gas-phase reaction Ti(NMe2)3(SH) → Ti(NMe2)3 + SH | PBE0-D3(BJ) | reactant Ti-S distance to the leaving group: 2.363 Å | total Wiberg-Mayer bond index to the leaving ligand: 0.81 | reciprocal of the compliance constant of the bond that breaks: 156 N/m | Σq_Bader over the atoms of the leaving ligand, reactant state: -0.63 e | vertical bond dissociation energy, electronic energy only: 390 kJ mol⁻¹
the gas-phase reaction Ti(OMe)4(SMe2) → Ti(OMe)4 + Me2S | PBE0-D3(BJ) | reactant Ti-S distance to the leaving group: 2.823 Å | total Wiberg-Mayer bond index to the leaving ligand: 0.21 | reciprocal of the compliance constant of the bond that breaks: 23 N/m | Σq_Bader over the atoms of the leaving ligand, reactant state: 0.07 e | vertical bond dissociation energy, electronic energy only: 62 kJ mol⁻¹